First-principles data

Ba-Pd-Au compound BaPdAu2 (R-3m, rhombohedral)
functional: DFT-HSE06
average DOS within approximately ±0.2 eV of the Fermi level: 0.402 states/eV per atom
mean Fermi speed: 7.354 10⁵ m/s

Au-Al compound Au4Al3 (Immm, orthorhombic), in the Pd4Al3 lattice
functional: DFT-r2SCAN
average DOS within approximately ±0.2 eV of the Fermi level: 0.163 states/eV per atom